* gaseous HfH2F, name: fluorodihydridohafnium: binary-encounter-Bethe (BEB) theory on G0W0 levels//ωB97X-D3(BJ) (remark: not checked against measurements; a structure keeps a stray imaginary mode) electron-impact total ionization cross section (TICS) at 50 eV 6.81 Å², electron-impact total ionization cross section (TICS) at 70 eV 7.06 Å², electron-impact total ionization cross section (TICS) at 100 eV 6.83 Å², electron-impact total ionization cross section (TICS) at 200 eV 5.47 Å², electron-impact total ionization cross section (TICS) at 500 eV 3.28 Å², electron-impact total ionization cross section (TICS) at 1000 eV 2.01 Å²